r²SCAN gives Cu3Au6Ga2 in P-1 a states at the Fermi level of 0.27 per eV per atom.

r²SCAN predicts that Ba5Ga5Bi in P-6m2, No. 187 has a states at the Fermi level of 0.23 per eV per atom.

r²SCAN gives Ni6AlSb in P4/mmm, No. 123 a states at the Fermi level of 0.62 per eV per atom.

r2SCAN+rVV10 gives 1T-VSeS a states at the Fermi level of 0.31 per eV per atom.